Calculated properties

- Mo3Zn2O8 [P63mc, no. 186], Si_O center (next to 2 Mo and 1 Zn), 1 in 16: r2SCAN (remark: doubtful: the reference from which the result counts may be unsound) substitution energy 3.93 eV
- AgPdMgSr [R3m, no. 160], Cu_Pd center, 1 in 8: HSE06 substitution energy 1.39 eV
- PtLaBN [P4/nmm, no. 129], Y_La center, 1 in 8: MACE-MPA-0 (machine-learned potential) substitution energy 0.19 eV
- Hf3TiSe4Te4 [P3m1], Bi substituting for Se (site 3 of 4), 1 in 12: PET-OMat-S (machine-learned potential) (remark: doubtful: it includes the strain energy of another functional's geometry) substitution energy 2.67 eV
- Cu2HgSnTe4 [I-42m], Ge substituting for Te, 1 in 16: PBEsol substitution energy 1.16 eV
- Cu3SbSe4 [I-42m, no. 121], Re_Sb center, 1 in 4: LDA (remark: doubtful: it includes the strain energy of another functional's geometry) substitution energy 1.64 eV
- In8CuAgNi2 [P422, no. 89], Co_Ni center (site 2 of 2), 1 in 4: MACE-MPA-0 (machine-learned potential) substitution energy 0.49 eV
- CdPb5S3Se3 [Pmm2, no. 25], I_S center (site 1 of 3), 1 in 6: optB88-vdW (remark: doubtful: it includes the strain energy of another functional's geometry) substitution energy 0.75 eV
- InNbO4 [P2/c], Fe substituting for In, 1 in 4: HSE06 substitution energy 0.13 eV
- BiY2O2 [I4/mmm, no. 139], Sn_Bi center, 1 in 5: r2SCAN+SOC (remark: doubtful: it includes the strain energy of another functional's geometry) substitution energy 0.58 eV
- rock-salt InP [Fm-3m], Ag substituting for In, 1 in 16: PBEsol substitution energy 0.78 eV
- CuYOSe [P4/nmm, no. 129], Zn_Cu center, 1 in 8: r2SCAN+D3(BJ)-ATM substitution energy 1.37 eV